FePtPdNi (Pmmm) was studied in PBEsol, where its density of electronic states g(E) within roughly 0.4 eV on either side of the Fermi level equals 0.984 states/eV per atom, its spin polarisation near the Fermi level equals -53.60 % and its largest local spin magnetic moment μ_spin equals 3.123 μ_B. A tin-for-silicon substitution (SnSi) (9-fold site) in TiPdSi2 (No. 11) (25% Sn-doped) was studied in revTPSS, where its density of electronic states g(E) within roughly 0.4 eV on either side of the Fermi level equals 0.520 states/eV per atom. Ti6C5N (No. 12) was studied in LDA, where its density of electronic states g(E) within roughly 0.4 eV on either side of the Fermi level equals 0.197 states/eV per atom. A bismuth-for-selenium substitution (BiSe) in MoNbS2Se2 (No. 187) (on 1 of 8 sublattice sites) was studied in GFN1-xTB (tight binding), where its density of electronic states g(E) within roughly 0.4 eV on either side of the Fermi level equals 0.572 states/eV per atom. Within r2SCAN, a germanium-for-tin substitution (GeSn) (4-fold site) in BaSn5 (No. 191) (20% Ge-doped) is found to have a density of electronic states g(E) within roughly 0.4 eV on either side of the Fermi level of 0.443 states/eV per atom. Within PBEsol, NbSiC2 (No. 156) is found to have a density of electronic states g(E) within roughly 0.4 eV on either side of the Fermi level of 0.355 states/eV per atom. Within PBEsol, a nickel-for-cobalt substitution (NiCo) in CaCo2As2 (No. 139) (on 1 of 10 sublattice sites) is found to have a density of electronic states g(E) within roughly 0.4 eV on either side of the Fermi level of 0.651 states/eV per atom, a spin polarisation near the Fermi level of 0.02 %, a net magnetic moment of the simulation cell (spin only) of 6.271 μ_B and a largest local spin magnetic moment μ_spin of 0.678 μ_B. Within optB88-vdW, ordered Ga0.8Al0.2As0.4Sb0.6 (No. 160) is found to have a density of electronic states g(E) within roughly 0.4 eV on either side of the Fermi level of 0.041 states/eV per atom. Within LDA, Al substituting for Ni in B20 NiSi (P213) (25% Al) is found to have a density of electronic states g(E) within roughly 0.4 eV on either side of the Fermi level of 0.380 states/eV per atom. Within LDA, ordered VS1.5Se0.5 (No. 156) is found to have a density of electronic states g(E) within roughly 0.4 eV on either side of the Fermi level of 0.644 states/eV per atom, a spin polarisation near the Fermi level of -7.65 % and a largest local spin magnetic moment μ_spin of 0.698 μ_B. TiInO3 (No. 161) was studied in PBE+rVV10L, where its density of electronic states g(E) within roughly 0.4 eV on either side of the Fermi level equals 0.490 states/eV per atom, its spin polarisation near the Fermi level equals 51.11 % and its largest local spin magnetic moment μ_spin equals 0.537 μ_B. Within PBE, Hf3As2S3 (No. 189) is found to have a density of electronic states g(E) within roughly 0.4 eV on either side of the Fermi level of 0.172 states/eV per atom. A phosphorus-for-carbon substitution (PC) (3-fold site) in SnSi2CGe2 (No. 1) (on 1 of 6 sublattice sites) was studied in PBEsol, where its density of electronic states g(E) within roughly 0.4 eV on either side of the Fermi level equals 0.185 states/eV per atom. Within PBEsol, a neutral nitrogen monovacancy (VN) (next to 2 Hf and 4 Ti) in ordered Hf0.5Ti0.5N (No. 59) (supercell size: 32 atoms) is found to have a density of electronic states g(E) within roughly 0.4 eV on either side of the Fermi level of 0.380 states/eV per atom. A neutral niobium monovacancy (VNb) in AlB2-type NbB2 (supercell size: 24 atoms) was studied in PBEsol, where its density of electronic states g(E) within roughly 0.4 eV on either side of the Fermi level equals 0.243 states/eV per atom. Ag3CuNi2Sn2 (No. 38) was studied in PBEsol, where its density of electronic states g(E) within roughly 0.4 eV on either side of the Fermi level equals 0.490 states/eV per atom. WHfTiVO8 (No. 3) was studied in TPSS, where its density of electronic states g(E) within roughly 0.4 eV on either side of the Fermi level equals 0.482 states/eV per atom, its spin polarisation near the Fermi level equals 66.18 % and its largest local spin magnetic moment μ_spin equals 1.890 μ_B. ordered Ge0.5SiSn0.5C (No. 8) was studied in LAK, where its density of electronic states g(E) within roughly 0.4 eV on either side of the Fermi level equals 0.031 states/eV per atom. A zirconium-for-hafnium substitution (ZrHf) in Hf2S (No. 194) (on 1 of 16 sublattice sites) was studied in PBE, where its density of electronic states g(E) within roughly 0.4 eV on either side of the Fermi level equals 0.434 states/eV per atom. Within PBE, a neutral sulfur monovacancy (VS) (site 2 of 3) in ordered CuS0.5Se0.5 (No. 156) (supercell size: 36 atoms) is found to have a density of electronic states g(E) within roughly 0.4 eV on either side of the Fermi level of 0.419 states/eV per atom. Within PBE, a neutral hafnium-on-osmium antisite (HfOs) in HfOs (No. 166) (32-atom supercell at +2% (111) epitaxial strain) is found to have a density of electronic states g(E) within roughly 0.4 eV on either side of the Fermi level of 0.369 states/eV per atom. A boron-for-carbon substitution (BC) (next to 3 Nb and 3 Ta) in HfTa2Nb2C5 (No. 8) (on 1 of 15 sublattice sites) was studied in PBE, where its density of electronic states g(E) within roughly 0.4 eV on either side of the Fermi level equals 0.305 states/eV per atom. A neutral H interstitial in La2BiO2 (I4/mmm) (25-atom cell) was studied in SCAN, where its density of electronic states g(E) within roughly 0.4 eV on either side of the Fermi level equals 0.122 states/eV per atom. Within PBE, an aluminum-for-tin substitution (AlSn) in ordered Sn0.25Ge0.75 (No. 186) (12.5% Al-doped) is found to have a density of electronic states g(E) within roughly 0.4 eV on either side of the Fermi level of 0.123 states/eV per atom. Within revPBE, a neutral ruthenium monovacancy (VRu) (site 2 of 2) in ZrRu2 (No. 194) (supercell size: 36 atoms) is found to have a density of electronic states g(E) within roughly 0.4 eV on either side of the Fermi level of 1.014 states/eV per atom. Within PBEsol, a neutral W vacancy (site 1 of 3) in NbW3S2Se6 (P1) (24-atom cell) is found to have a density of electronic states g(E) within roughly 0.4 eV on either side of the Fermi level of 0.464 states/eV per atom. An oxygen-for-carbon substitution (OC) in Zr2TaC (No. 194) (12.5% O-doped) was studied in PBE, where its density of electronic states g(E) within roughly 0.4 eV on either side of the Fermi level equals 0.831 states/eV per atom. Within r2SCAN, a lithium-for-gallium substitution (LiGa) in FeGa (No. 221) (on 1 of 16 sublattice sites) is found to have a density of electronic states g(E) within roughly 0.4 eV on either side of the Fermi level of 0.777 states/eV per atom, a spin polarisation near the Fermi level of -63.70 %, a net magnetic moment of the simulation cell (spin only) of 36.89 μ_B and a largest local spin magnetic moment μ_spin of 2.645 μ_B. Ti3MoSi8 (No. 44) was studied in PBE, where its density of electronic states g(E) within roughly 0.4 eV on either side of the Fermi level equals 0.424 states/eV per atom. SiSn (P3m1) was studied in AM05 (remark: doubtful), where its density of electronic states g(E) within roughly 0.4 eV on either side of the Fermi level equals 0.149 states/eV per atom. A neutral cobalt-on-aluminum antisite (CoAl) in B2 CoAl (supercell size: 32 atoms) was studied in r2SCAN, where its density of electronic states g(E) within roughly 0.4 eV on either side of the Fermi level equals 0.418 states/eV per atom, its spin polarisation near the Fermi level equals 29.52 %, its net magnetic moment of the simulation cell (spin only) equals 6.383 μ_B and its largest local spin magnetic moment μ_spin equals 2.127 μ_B. Within WC, a sheet of ordered TaMo0.5W0.5S4 is found to have a density of electronic states g(E) within roughly 0.4 eV on either side of the Fermi level of 0.421 states/eV per atom.